First-principles data

According to optB88-vdW//r2SCAN+rVV10, MoCl5 adsorbed on a full inhibitor layer of butanethiol (bound by BuSH → C4H9S* + ½ H2; 5.7 per nm²), less one molecule per cell, on bare Ru(0001) (1.57 nm² cell) (remark: not checked against measurements; it binds more strongly between the inhibitors; the adsorbed precursor is ionized, so this holds only at about one per cell) has a molecular E_ads, negative for exothermic adsorption of -1.95 eV. At the rev-vdW-DF2//r2SCAN+rVV10 level, (dimethylamino)trimethylsilane adsorbed on amorphous SiO2 bearing 4.1 fluorine atoms per square nanometer (1.45 nm² supercell) (remark: not checked against measurements; one patch of a glass that a learned potential made; the slab has a lower form) shows a molecular E_ads, negative for exothermic adsorption of -0.58 eV. At the ωB97M-V//r2SCAN+rVV10 level, H2 adsorbed on amorphous Si3N4 with 4.3 NH2 and 4.3 NH per nm², carrying the product of Mo(C6H6)2 → Mo(C6H6)* + C6H6 (1.16 nm² supercell) (remark: not checked against measurements; includes a rearrangement of the surface; one patch of a glass that a learned potential made; the adsorbed molecule has a nearly broken bond; the precursor's own reaction is doubtful; the slab has a lower form) shows a molecular E_ads, negative for exothermic adsorption of -0.19 eV. According to r2SCAN+rVV10, triethylaluminium adsorbed on clean Cu(111) (0.88 nm² supercell) (remark: crowded by its periodic images) has a molecular E_ads, negative for exothermic adsorption of -1.45 eV. According to rev-vdW-DF2//r2SCAN+rVV10, WCl5 adsorbed on a full inhibitor layer of bis(dimethylamino)dimethylsilane (bound by SiMe2(NMe2)2 → SiC4H12N* + C2H6N*; 1.3 per nm²), less one molecule per cell, on clean W(110) (1.48 nm² supercell) (remark: not checked against measurements) has a molecular E_ads, negative for exothermic adsorption of -5.90 eV. According to rev-vdW-DF2//r2SCAN+rVV10, bis(cyclopentadienyl)dihydridomolybdenum adsorbed on a full inhibitor layer of (dimethylamino)trimethylsilane (bound by SiMe3(NMe2) → SiC5H14N* + ½ H2; 2.0 per nm²) on clean Mo(110) (1.54 nm² supercell) (remark: not checked against measurements; it binds more strongly between the inhibitors) has a molecular E_ads, negative for exothermic adsorption of -0.57 eV. At the r2SCAN+rVV10 level, HfI4 adsorbed on amorphous TiO2 with 4.1 OH per nm² (1.46 nm² cell) (remark: not checked against measurements; one patch of a glass that a learned potential made) shows a molecular E_ads, negative for exothermic adsorption of -2.26 eV. At the r2SCAN+rVV10 level, MoO2Cl2 adsorbed on a full inhibitor layer of 1,2-ethanedithiol (bound by ethanedithiol + OH* → C2H5S2* + H2O; 2.7 per nm²) on amorphous Al2O3 with 7.2 OH/nm² (1.11 nm² supercell) (remark: not checked against measurements; includes a rearrangement of the surface; one patch of a glass that a learned potential made; the slab has a lower form) shows a molecular E_ads, negative for exothermic adsorption of -1.09 eV. At the rev-vdW-DF2//r2SCAN+rVV10 level, ZrCl4 adsorbed on a full inhibitor layer of butanethiol (bound by BuSH → C4H9S* + ½ H2; 5.6 per nm²), less one molecule per cell, on bare TiN(100) (1.78 nm² cell) (remark: not checked against measurements; its electronic state is in doubt; the reference layer relaxed to a lower form) shows a molecular E_ads, negative for exothermic adsorption of -0.33 eV. According to rev-vdW-DF2//r2SCAN+rVV10, tris(dimethylamino)(methyl)silane adsorbed on amorphous HfO2 with 6.7 OH/nm² (1.19 nm² supercell) (remark: not checked against measurements; one patch of a glass that a learned potential made) has a molecular E_ads, negative for exothermic adsorption of -1.04 eV.